Simulation summary

monoclinic tungsten trioxide (P21/c), -3% axial strain in the [100] direction by HSE06 hybrid DFT (remark: without LO-TO splitting) -> ω_max(Γ) 1110 cm⁻¹
trigonal Ag4In3GaO8 (P-3m1) by r2SCAN meta-GGA (remark: without LO-TO splitting) -> ω_max(Γ) 658 cm⁻¹
Nb2S5 (Fdd2) by DFT (PBEsol) (remark: without LO-TO splitting) -> ω_max(Γ) 481 cm⁻¹
rhombohedral Zn2Ga3ScO8 (R-3m) by SevenNet-0 (machine-learned potential) (remark: without LO-TO splitting) -> ω_max(Γ) 640 cm⁻¹